Computed values

pristine (101) facet of anatase TiO2, surface Ti atom (bonded to 5 O, and to O of the adsorbate; 0.7 Å below the adsorbate-free surface's top heavy atom) beside intact adsorbed acetone, at a coverage of 0.86/nm² by HSE06 ΔSCF on r2SCAN+rVV10 geometries (remark: less sure for a transition metal in a compound) => core-level Ti 2p3/2 binding-energy shift (relative to the substrate's own line) 0.06 eV